When the etch step (*N)2(*NH)SiH + H2O(g) → (*N)2(*NH)Si(OH) + H2(g) (H2O replacing H) on β-Si3N4(0001) with surface Si-H and NH densities of 6.0 and 6.0 nm⁻² (supercell cross-section 1.50 nm²) is calculated with HSE06-D3(BJ)//r2SCAN+rVV10 (remark: r2SCAN+rVV10 missed its lab check on barriers), the activation barrier relative to the adsorbed reactants is 1.79 eV, the ΔETS vs. isolated reactants is 1.41 eV, the ΔE‡_rev (adsorbed products → TS) is 2.42 eV and the max(E_later − E_earlier) over all pairs of states on the reaction pathway, desorption included is 1.79 eV. When the reaction O-H* + WF6 → O-WF5* + HF (first ligand exchange) on trimethylsilylated α-cristobalite SiO2(101), with 2.4 OSiMe3 and 2.4 OH per nm² (slab area 1.63 nm² per cell) is calculated with r2SCAN+rVV10 (remark: this method missed its lab check on barriers), the energy barrier relative to the adsorbed reactants is 0.95 eV, the ΔETS (vs. separated reactants) is 0.59 eV, the ΔE‡_rev (adsorbed products → TS) is 0.96 eV and the overall barrier Eb (biggest climb from any state to a downstream state, up to and including desorption) is 0.95 eV. When the reaction O-H* + Sn(NMe2)4 → O-Sn(NMe2)3* + HNMe2 (first ligand exchange) on hydroxylated wurtzite ZnO(10-10) with 3.0 terminal OH, 3.0 bridging OH and 3.0 H2O per nm² (periodic surface cell, 1.34 nm²) is calculated with r2SCAN+rVV10 (remark: this method missed its lab check on barriers; a barrierless path may exist), the activation barrier relative to the adsorbed state is 0.00 eV, the energy of the transition state above the separated reactants is -1.44 eV, the ΔE‡_rev (adsorbed products) is 0.08 eV and the max(Ej − Ei) over all states i and later states j of the reaction path, including the desorbed state is 0.37 eV. We ran rev-vdW-DF2//r2SCAN+rVV10 on the reaction SiCl3CH3(g) → SiCl2CH3* + Cl* (dissociative adsorption) at the two atoms of one dimer (bare Si and bare Si) on otherwise H-covered 3C-SiC(001)-2×1 (1.52 nm² cell) (remark: r2SCAN+rVV10 missed its lab check on barriers) and found that its activation barrier relative to the adsorbed state is 0.16 eV, its energy of the transition state above the separated reactants is -0.35 eV, its activation energy of the reverse reaction is 2.20 eV and its overall energy barrier (largest rise from any state to a later one) is 0.16 eV. When the etch step (*Si)(*SiH)2Si• + CH3Cl(g) → (*Si)(*SiH)2SiCl + CH3(g) (the dangling bond taking Cl from CH3Cl) on (110)-oriented silicon in which every top surface atom carries one H atom (supercell cross-section 1.25 nm²) is calculated with r2SCAN+rVV10 (remark: this method missed its lab check on barriers; semilocal DFT tends to lower or remove radicals' barriers), the activation barrier relative to the adsorbed reactants is 0.24 eV, the ΔETS vs. isolated reactants is 0.05 eV, the ΔE‡_rev (adsorbed products → TS) is 0.73 eV and the max(E_later − E_earlier) over all pairs of states on the reaction pathway, desorption included is 0.24 eV. When the reaction Ge2H6(g) + H* → GeH3* + GeH4(g) (exchange with a surface group; the molecule's Ge atom gives one of its own H atoms to the leaving group, and takes the surface's) at a surface Sn atom next to Ge on Ge(001)-(2×1):H (periodic surface cell, 2.56 nm²) is calculated with ωB97M-V//r2SCAN+rVV10 (remark: not checked against measurements; a lower path may exist), the activation barrier relative to the adsorbed state is 1.79 eV, the energy of the transition state above the separated reactants is 1.32 eV and the max(Ej − Ei) over all states i and later states j of the reaction path, including the desorbed state is 1.79 eV. We ran rev-vdW-DF2 on r2SCAN+rVV10 geometries on the reaction Si-O + HF → Si-F + H-O of one molecule with one Si-O bond in amorphous CaMgSi2O6 (at the bond with the lowest transition state found) (remark: barely checked against measurements; a learned potential made the glass; probably about 0.2 eV too low, to judge by coupled cluster on molecules; the search is unsure in glasses with a metal; the molecule may have easier ways to react; the attacked bond doesn't fully break; includes the molecule's move from another atom, where it may react more easily) and found that its barrier to reaction from the molecule's energetically most favourable state beside the bond is 0.10 eV. We ran HSE06-D3(BJ)//r2SCAN+rVV10 on the ligand transfer F* + TiCl4 → Cl* + TiFCl3, which hands Cl to a top Ga atom (originally bonded to 6 F) on GaF3(01-12) (6-fold coordinated site) (2.01 nm^2 surface supercell) (remark: r2SCAN+rVV10 missed its lab check on barriers; a higher saddle may lie on the way; the saddle covers only part of the step; the saddle may be that of another motion) and found that its activation barrier relative to the adsorbed state is 0.82 eV, its ΔETS (relative to the separated reactants) is -0.63 eV and its barrier for the reverse step, starting from the adsorbed products is 0.19 eV. When the reaction O-GaEt2* + H2O → O-GaEt(OH)* + C2H6 (co-reactant's ligand exchange; following O-H* + GaEt3 → O-GaEt2* + C2H6; the grafted Ga is bonded to one O and one OH of the surface) on hydroxylated α-Al2O3(0001) with 15.3 bridging OH per nm² (slab area 1.37 nm² per cell) is calculated with rev-vdW-DF2//r2SCAN+rVV10 (remark: r2SCAN+rVV10 missed its lab check on barriers), the energy barrier relative to the adsorbed reactants is 1.05 eV, the ΔETS (vs. separated reactants) is 0.41 eV and the ΔE‡_rev (adsorbed products → TS) is 1.76 eV. We ran rev-vdW-DF2//r2SCAN+rVV10 on the reaction SiH2Cl2(g) + Cl* → H* + SiHCl3(g) (exchange with a surface group; the two bonds swap partners) at a surface Ge atom on Cl-covered Ge(001)-2×1 (2.56 nm² cell) (remark: not checked against measurements) and found that its activation barrier relative to the adsorbed state is 1.25 eV, its energy of the transition state above the separated reactants is 1.03 eV, its ΔE‡_rev (adsorbed products) is 1.35 eV and its max(Ej − Ei) over all states i and later states j of the reaction path, including the desorbed state is 1.25 eV. We ran HSE06-D3(BJ)//r2SCAN+rVV10 on the etch step (*N)(*O)2Si(NH2) + H2O(g) → (*N)(*O)Si(NH2)(OH) + *OH (H2O breaking the Si-O back bond) on amorphous Si2N2O with 1.7 NH2, 3.4 OH and 3.4 NH per nm² (at the Si that starts bonded to O at 1.63, O at 1.64, N at 1.71 and N at 1.72 Å, whose 1.63 Å bond breaks, 1.18 nm² cell) (remark: r2SCAN+rVV10 missed its lab check on barriers; a higher saddle may lie on the way; its edge-sharing tetrahedra may be unusually reactive; one patch of a glass that a learned potential made; one site of one small amorphous model; the surface is metastable, as it has a lower form) and found that its activation barrier relative to the adsorbed reactants is 1.64 eV, its ΔETS vs. isolated reactants is 0.77 eV and its reverse barrier height is 0.45 eV. When the reaction Sb(CH3)3(g) → Sb(CH3)2* + CH3* (dissociative adsorption; Sb(CH3)2 goes to the As atom and CH3 to the Ga atom) at two top atoms that face each other across a trough (bare Ga and bare As) on clean GaAs(110) (1.35 nm² cell) is calculated with rev-vdW-DF2//r2SCAN+rVV10 (remark: r2SCAN+rVV10 missed its lab check on barriers; a higher saddle may lie on the way), the activation barrier relative to the adsorbed state is 1.34 eV, the energy of the transition state above the separated reactants is 0.43 eV and the activation energy of the reverse reaction is 0.99 eV. When the reaction NH3(g) + H* → NH2* + H2(g) (exchange with a surface group; the molecule's H atom bonds to the surface group's H atom, and the rest of the molecule stays on the surface) at a surface In atom on H-covered InN(0001) surface (fractional H surface coverage 0.75, slab supercell with 1.30 nm² surface area per side) is calculated with r2SCAN+rVV10 (remark: not checked against measurements; a higher saddle may lie on the way; the barrier may be largely the molecule's release from another site; the saddle covers only a later part of the step; the saddle may be that of another motion), the activation barrier relative to the adsorbed state is 1.38 eV and the energy of the transition state above the separated reactants is -0.25 eV. When the reaction CH3* + H* → CH4(g) (recombinative desorption) at two top atoms that face each other across a trough (Si-CH3 and Ge-H) on otherwise H-terminated Si(110) (slab area 1.25 nm² per cell) is calculated with HSE06-D3(BJ)//r2SCAN+rVV10 (remark: r2SCAN+rVV10 missed its lab check on barriers), the ΔE‡ from the start of the reaction path is 2.65 eV and the ΔE‡_rev (adsorbed products → TS) is 0.98 eV. When the etch step CH2F2(g) → CH2F (on 1 P) + F (on 1 In) (CH2F2 breaking its C-F bond) on InP(110) at zero adsorbate coverage (1.47 nm^2 surface supercell) is calculated with ωB97M-V//r2SCAN+rVV10 (remark: not checked against measurements), the activation barrier relative to the adsorbed state is 1.14 eV, the ΔETS (relative to the separated reactants) is 0.71 eV, the activation energy of the reverse reaction is 1.78 eV and the overall barrier (largest rise from any state to a later one) is 1.14 eV. When the etch step COF2(g) → COF (on 1 P) + F (on 1 Ga) (COF2 breaking its C-F bond) on GaP(110) at zero adsorbate coverage (1.25 nm^2 surface supercell) is calculated with ωB97M-V//r2SCAN+rVV10 (remark: not checked against measurements; the path starts from an adduct; the saddle covers only a later part of the step), the activation barrier relative to the adsorbed state is 0.11 eV, the ΔETS (relative to the separated reactants) is -0.53 eV and the overall barrier (largest rise from any state to a later one) is 0.11 eV. When the reaction S-S + CH3OH → S-OCH3 + H-S of one molecule with one S-S bond in amorphous GeS2 (at the bond with the lowest transition state found) is calculated with r2SCAN on r2SCAN+rVV10 geometries (remark: barely checked against measurements; a learned potential made the glass; probably about 0.2 eV too low, to judge by coupled cluster on molecules; a higher saddle may lie on the way), the barrier to reaction from the molecule's energetically most favourable state beside the bond is 2.35 eV. When the etch step *Al + *NH2 + HF(g) → *Al-F + NH3(g) (HF turning NH2 into NH3; once the site has reacted with 1 HF) on F/H-terminated AlN(10-10) (one F per surface Al, one H per surface N) (supercell cross-section 0.93 nm²) is calculated with RPBE//r2SCAN+rVV10 (remark: not checked against measurements; a higher saddle may lie on the way; the saddle covers only a later part of the step), the activation barrier relative to the adsorbed reactants is -0.04 eV, the ΔETS vs. isolated reactants is -0.22 eV and the max(E_later − E_earlier) over all pairs of states on the reaction pathway, desorption included is 0.48 eV. When the etch step *Ga + *NH + HF(g) + H2O(g) → *Ga-F + *NH-H + H2O(g) (HF splitting its H-F bond over Ga and NH, with H2O as the proton's relay) on GaN(10-10), with one OH on each top Ga and one H on each top N (0.99 nm² cell) is calculated with rev-vdW-DF2//r2SCAN+rVV10 (remark: not checked against measurements; a higher saddle may lie on the way; other bonds change too; the saddle may be that of another motion), the activation barrier relative to the adsorbed reactants is 1.00 eV, the ΔETS vs. isolated reactants is -0.23 eV and the reverse barrier height (from an intermediate state) is 1.28 eV. When the reaction H* + H* → H2(g) (recombinative desorption) at two neighbouring top atoms (Ga-H and Ga-H) on H-covered In0.25Ga0.75N(0001) surface (fractional H surface coverage 0.75, slab supercell with 1.11 nm² surface area per side) is calculated with r2SCAN+rVV10 (remark: this method missed its lab check on barriers; one random arrangement of the alloy), the activation energy barrier (Ea) is 2.44 eV and the ΔE‡_rev (adsorbed products) is 0.36 eV. When the ligand transfer F* + HBr → Br* + HF, which hands Br to a top Li atom (originally bonded to 5 F) on (100) surface of LiF (1.18 nm^2 surface supercell) is calculated with RPBE//r2SCAN+rVV10 (remark: r2SCAN+rVV10 missed its lab check on barriers; a lower path may exist; the saddle may be that of another motion), the activation barrier relative to the adsorbed state is 0.62 eV, the ΔETS (relative to the separated reactants) is 0.62 eV and the barrier for the reverse step, starting from the adsorbed products is 0.34 eV. When the etch step *RuF2 + *F → RuF3(g) (the Ru is an adatom, and takes F from the terrace) on (110) surface of RuAl with 4.0 terrace F per nm² (1.00 nm^2 surface supercell) is calculated with r2SCAN+rVV10 (remark: not checked against measurements; a higher saddle may lie on the way; r2SCAN+rVV10's magnetism here may be an artefact), the forward activation energy is 1.11 eV. When the reaction OH* + N2H4 → NHNH2* + H2O (surface group's replacement) on hydroxylated hexagonal-phase La2O3 (0001) (OH coverage = 10.0 nm⁻²) (periodic surface cell, 1.20 nm²) is calculated with rev-vdW-DF2//r2SCAN+rVV10 (remark: not checked against measurements; the barrier may be largely the molecule's release from another site; the saddle may be that of another motion), the activation barrier relative to the adsorbed state is 1.08 eV, the energy of the transition state above the separated reactants is 0.33 eV, the ΔE‡_rev (adsorbed products) is 0.07 eV and the max(Ej − Ei) over all states i and later states j of the reaction path, including the desorbed state is 1.51 eV. When the reaction O-H* + ZnEt2 → O-ZnEt* + C2H6 (first ligand exchange) on hydroxylated bixbyite Y2O3(111) with 3.1×10¹⁴ cm⁻² bridging OH groups (periodic surface cell, 1.94 nm²) is calculated with r2SCAN+rVV10 (remark: this method missed its lab check on barriers), the activation barrier relative to the adsorbed state is 1.06 eV, the energy of the transition state above the separated reactants is -0.39 eV, the ΔE‡_rev (adsorbed products) is 1.12 eV and the max(Ej − Ei) over all states i and later states j of the reaction path, including the desorbed state is 1.06 eV. When the ligand transfer F* + SiCl4 → Cl* + SiFCl3, which hands Cl to a top Zr atom (originally bonded to 6 F; already with 2 Cl in place of as many F) on β-ZrF4(100) surface (1.54 nm^2 surface supercell) is calculated with ωB97M-V//r2SCAN+rVV10 (remark: r2SCAN+rVV10 missed its lab check on barriers), the activation barrier relative to the adsorbed state is 1.60 eV, the ΔETS (relative to the separated reactants) is 1.02 eV and the barrier for the reverse step, starting from the adsorbed products is 0.74 eV. We ran r2SCAN+rVV10 on the reaction Si-O + H2 → Si-H + H-O of one molecule with one Si-O bond in amorphous La2Si2O7 (at one 1.64 Å bond picked for a low product, with the attacked Si bonded to 4 O, and the leaving O to 1 Si and 2 La at angles of 96° and 108° to the bond) (remark: barely checked against measurements; a learned potential made the glass; other bonds change too; probably about 0.2 eV too low, to judge by coupled cluster on molecules; the search is unsure in glasses with a metal; the highest of 3 saddles; includes the molecule's move from another atom, where it may react more easily; a higher saddle may lie on the way) and found that its barrier to reaction from the molecule's energetically most favourable state beside the bond is 1.22 eV. When the reaction Si-H + NH3 → Si-NH2 + H2 of one molecule with one Si-H bond in hydrogenated amorphous silicon, with 10% H (modelled as H12Si108) (at one 1.5 Å bond picked as typical, with the attacked Si bonded to H at 1.50, Si at 2.35, Si at 2.36 and Si at 2.36 Å, and the leaving H to 1 Si) is calculated with PBE0-D3(BJ) on r2SCAN+rVV10 geometries (remark: barely checked against measurements; a learned potential made the glass; probably about 0.2 eV too low, to judge by coupled cluster on molecules; the highest of 2 saddles), the barrier to reaction from the molecule's energetically most favourable state beside the bond is 0.39 eV. We ran RPBE//r2SCAN+rVV10 on the reaction O-H* + BCl3 → O-BCl2* + HCl (first ligand exchange) on hydroxylated m-HfO2(-111) surface with 2.3 nm⁻² terminal and 2.3 nm⁻² bridging OH (slab area 1.31 nm² per cell) (remark: r2SCAN+rVV10 missed its lab check on barriers; a higher saddle may lie on the way; other bonds change too; the saddle may be that of another motion) and found that its E_act from the largest minimum-to-saddle rise is 0.54 eV.